Simulation summary

compound & space group & system & theory & result & experiment \\
\hline
ZrSiO4 & P63mc & - & DFT-r2SCAN & calculated density 2.172 g cm⁻³; mean nearest-neighbor separation 1.676 angstrom; lattice parameter a 5.837 angstrom; c lattice constant 9.501 angstrom; avg. NN distance at the Zr site (4 neighbors) 1.949 angstrom & ZrSiO4 (zircon, I41/amd): density = 4.7 g/cm³ (mineral) \\
Ti2Pt2Ni2InAl & P-4m2, no. 115 & at 9 GPa & r2SCAN+SOC & average volume per atom 14.0 Å3/atom & - \\